Simulation summary

* orthorhombic Ni2InAs (Pmn21): PET-OMat-S (machine-learned potential) formation energy from the elements -0.22 eV atom⁻¹